Simulation summary

r²SCAN gives orthorhombic ZnMgY2Cs2Se6 (Amm2, orthorhombic) a lowest optical phonon at the zone centre (negative if imaginary) of 35.39 cm⁻¹, a mean electronic relative permittivity of 4.694 and a long-wavelength refractive index (mean over directions) of 2.167.
PBEsol gives monoclinic PdSeO4 (C2/c, monoclinic) (+3.6% uniaxial strain parallel to [100]) an energy relative to the unstrained cell of 1.154 meV/atom and a uniaxial stress, positive in tension of 0.720 GPa.
SevenNet-0 (machine-learned potential) gives orthorhombic Y-Sc-Ga compound YScGa2 (Amm2, orthorhombic) a bulk modulus of 67 GPa.
r²SCAN gives orthorhombic AlNaCs2Br3F3 (Fmm2, orthorhombic) a mean electron mass of 0.47 m_e.
optPBE-vdW gives CdHg5S2Se4 (P1) (+1% biaxial strain in the (001) plane) a volume of 30 Å³/atom.
SevenNet-l3i5 (machine-learned potential) gives PtAg3 (Pm-3m) a lowest optical phonon at the zone centre (negative if imaginary) of 113.0 cm⁻¹.
PBEsol predicts that triclinic HgAg2Br2I2 (P1, triclinic) (-0.75% biaxial strain parallel to (010)) has a volume of 33 Å³/atom.
HSE06 predicts that tetragonal copper silver chloride Cu3AgCl4 (I-42m, tetragonal) (remark: without LO-TO splitting) has a top optical phonon of 225 cm-1.